| compound | symmetry | system | method | remark | result |
|---|---|---|---|---|---|
| wurtzite BeSe | P63mc | -1.5% biaxial strain in the (11-20) plane | WC | - | strain-induced change in total energy 4.636 meV per atom; mean biaxial stress (tension positive) -2.755 GPa |
| NiZn2Si | I-4m2, No. 119 | - | PET-OMat-S (machine-learned potential) | - | mean atomic volume 13.0 Å^3/atom |
| InAl3Ga2N6 | Cm, No. 8 | -1.5% biaxial strain in the (001) plane | DFT-PBEsol | - | mean atomic volume 11.2 Å^3/atom |
| NaAgCl6 | R-3, No. 148 | - | DFT-PBEsol | doubtful | hole eff. mass (directional harmonic avg.) 1.494 m0 |
| NiPtAg2O4 | P2/m | -3% uniaxial strain along [010] | BEEF-vdW | - | mean atomic volume 13.4 Å^3/atom |
| Cu2Te2S | C2/m, No. 12 | +1.5% biaxial strain in the (001) plane | DFT-r2SCAN | - | electronic DOS in a window of about ±0.2 eV centered on the Fermi energy 0.423 states/eV per atom; strain-induced change in total energy 1.701 meV per atom; mean biaxial stress (tension positive) 0.737 GPa |
| ordered Mg0.5Cd0.5Se | Pmn21, No. 31 | - | PET-OMAD-S (machine-learned potential) | - | mean atomic volume 25.0 Å^3/atom |
| Ca4TeSF4 | C2/m, No. 12 | - | DFT-PBEsol | - | lowest q = 0 optical phonon frequency ν_opt (minus sign if imaginary) 56.09 cm⁻¹; mean electronic dielectric constant ε∞ 3.803; directionally averaged long-wavelength refractive index 1.950 |
| CoTlSi | P21/m, No. 11 | - | DFT (LDA) | - | electronic DOS in a window of about ±0.2 eV centered on the Fermi energy 0.569 states/eV per atom |
| KHfO3 | C2/m, No. 12 | - | HSEsol+SOC | - | electron effective mass m* 1.06 m0 |
| ordered ZnS0.8Se0.2 | R3m, No. 160 | - | DFT-PBEsol | - | elastic Debye temperature θD 335.8 K |
| Mg2SnPbS2Se2 | Cm, No. 8 | - | DFT-PBEsol | without LO-TO splitting | highest phonon wavenumber at q = 0 (without LO–TO splitting) 273 cm⁻¹ |
| BaCaIrAgN | Imma, No. 74 | - | DFT-r2SCAN | - | lowest q = 0 optical phonon frequency ν_opt (minus sign if imaginary) 14.22 cm⁻¹ |
| MnSeTe | P3m1, No. 156 | - | mBEEF | - | electronic DOS in a window of about ±0.2 eV centered on the Fermi energy 0.344 states/eV per atom; average electron speed at the Fermi level 5.119 10⁵ m/s; spin polarization near EF 68.29 %; largest single-site spin moment (m_max) 3.612 μ_B |
| Li2Ag2SeTe | P-6m2 | - | DFT-r2SCAN | - | mass per unit volume 5.685 g/cm^3; mean nearest-neighbour (NN) spacing 2.820 Å; length of lattice vector a 4.613 Å; lattice constant c 6.914 Å; ⟨d⟩ from the Li site to its 12 NNs 3.176 Å |
| TaTiC | Pmmn, No. 59 | - | DFT-HSE06 | - | calculated band gap 0.00 eV |